At the r2SCAN meta-GGA level, an O atom (bonded to 1 In, 1 Ga and 1 Zn; 3.00 Å from the defect) at interstitial H (charge +1; as a hydroxyl; nearest metals Zn at 2.6 Å, In at 2.7 Å, In at 2.8 Å, Ga at 3.2 Å and Ga at 3.2 Å) in low-density non-crystalline InGaZnO₄ (mass density 5.53 g/cm³) (remark: not checked against measurements; a learned potential made the glass; includes a lasting rearrangement of the glass; without the cell's charged background, about 0.2 eV higher per unit of positive charge; with the core hole its sign may differ) shows an initial-state O 1s binding-energy shift (relative to its element's mean in the defect-free film) of 0.18 eV and an initial-state O 1s binding-energy shift (relative to the same atom without the defect) of -0.02 eV.